Computed values

| Formula | Symmetry | Method | Result | observed |
|---|---|---|---|---|
| NbS2ICl | No. 12 | r²SCAN+rVV10 | E_form -0.92 eV per atom | - |
| Li2SnSiS4 | No. 8 | DFT (PBEsol) | calculated density 3.04 g/cm3 | - |
| Li4ZnTeO6 | No. 5 | r2SCAN meta-GGA | conduction-band density of states effective mass 0.58 m0; lightest principal electron mass 0.53 m0; heaviest principal electron mass 0.67 m0; energy separation to the next conduction band at the CBM 3.42 eV; hole density-of-states effective mass 5.88 m0; mh* along the lightest direction 1.82 m0 | - |
| cesium oxide (Cs2O) | No. 58 | r²SCAN+rVV10 | E_form -1.14 eV per atom | Cs2O (R-3m): formation enthalpy = -82.1 kcal/mol (298 K) |
| Ta4SiP | No. 124 | linear response in PBEsol | electron-phonon coupling strength 0.64 | - |
| Cs3TlAs4F16 | P1 | r2SCAN meta-GGA | calculated density 4.14 g/cm3; energy above the lowest-energy combination of other phases 11 meV/atom; cohesive energy 3.70 eV per atom | - |
| KZn4SnAs2 | P-6m2 | r2SCAN meta-GGA | calculated density 5.18 g/cm3; cohesive energy 2.24 eV per atom; N(EF) 0.18 per eV per atom | - |
| LaCuGeH | No. 164 | isotropic Eliashberg theory in PBEsol | isotropic Eliashberg Tc 0.4 K | - |